Calculations on a sheet of SnGeTe2 [R3m] (1 layer) with rev-vdW-DF2 (remark: doubtful) yield an ionization energy of 5.04 eV.

Calculations on a (11-20)-oriented LaLuO$_{3}$ surface [P3m1, no. 156] (5.6 Å thick) with r2SCAN yield an ionization energy of 4.12 eV.

With LDA, we obtain for the (010) surface of Ga3AlN2As2 [Cm] (7.1 Å film) an ionization energy of 5.06 eV.

Calculations on a (11-20)-oriented YAgSe$_{2}$ surface [P-3m1, no. 164] (16.1 Å thick) with r2SCAN yield an ionization energy of 5.38 eV.

With r2SCAN, we obtain for O on the Cl site (next to 1 Mg and 2 Mn) in a sheet of Mg$_{2}$MnCl$_{6}$ (substitution level 1/18) (remark: doubtful) an ionization energy of 6.56 eV.

With HSE06, we obtain for a (11-20)-oriented In$_{4}$PSb$_{3}$ surface [R3m, no. 160] (4.5 Å thick) an ionization energy of 5.31 eV.

Calculations on the (110) surface of Cu2Ge3O8 [C2/m] (9.7 Å film) with r²SCAN+D3(BJ)-ATM (remark: not the ground state) yield an ionization energy of 6.65 eV.

Calculations on the (001) surface of CaCO3 [P-1] (12.5 Å film) with HSE06 yield an ionization energy of 7.14 eV.

Calculations on a (11-20) surface slab of CdInSbSe (ca. 9 Å thick, in the ordered crystal's own setting, outermost Sb sites occupied by P) with HISS+SOC yield an ionization energy of 5.89 eV.

Calculations on a sheet of InGaS2 [Cm] (2 layers) with r²SCAN+D3(BJ) (remark: doubtful) yield an ionization energy of 5.76 eV.

Calculations on a (100)-oriented AgCuAl$_{2}$S$_{4}$ surface [I-42m, no. 121] (13.3 Å thick) with HSE06 yield an ionization energy of 6.63 eV.

With rev-vdW-DF2, we obtain for a (11-20)-oriented TlCdSbBr$_{6}$ surface [P312, no. 149] (10.7 Å thick) an ionization energy of 6.79 eV.

Calculations on the (010) surface of Pb3Sn2Se5 [Immm] (9.1 Å film) with HSE06 yield an ionization energy of 4.55 eV.

Calculations on the (001) surface of SnO2 [Pnma] (5.6 Å film) with r2SCAN yield an ionization energy of 8.19 eV. In the lab, SnO2 (P42/mnm) shows an ionisation energy of 7.9 eV.

With r2SCAN, we obtain for a (110)-oriented Pb$_{4}$GeTe$_{5}$ surface [I4, no. 79] (7.1 Å thick) an ionization energy of 4.79 eV.

With PBEsol, we obtain for a (11-20)-oriented KICl$_{2}$ surface [P6$_{3}$/mmc, no. 194] (5.0 Å thick) an ionization energy of 6.30 eV.

Calculations on a (001) surface slab of RbNaCdO$_{2}$ (ca. 7 Å thick, in the ordered crystal's own setting, outermost Rb sites occupied by K) with LDA yield an ionization energy of 4.18 eV.

Calculations on a (010)-oriented UAs$_{2}$ surface [Pnma, no. 62] (3.8 Å thick) with PBEsol yield an ionization energy of 5.34 eV.

With HISS, we obtain for the (010) surface of InGaPAs [Pmm2] (6.1 Å film) an ionization energy of 5.51 eV.

Calculations on the (11-20) surface of CsRbPtC2 [P3m1] (5.5 Å film) with HLE17 yield an ionization energy of 1.85 eV.

Calculations on a (110)-oriented SrGeF$_{6}$ surface [Fm-3m, no. 225] (8.9 Å thick) with r²SCAN+SOC yield an ionization energy of 8.12 eV.

Calculations on a (110)-oriented HgZnTe$_{2}$ surface [I-42d, no. 122] (6.7 Å thick) with HSE12s yield an ionization energy of 5.59 eV.

With MS0, we obtain for a (110)-oriented Al$_{2}$AsBi surface [I-42d, no. 122] (8.5 Å thick) an ionization energy of 5.02 eV.

Calculations on a (010)-oriented Tl$_{5}$Cl$_{3}$Br$_{2}$ surface [C2/m, no. 12] (6.6 Å thick) with LDA yield an ionization energy of 5.70 eV.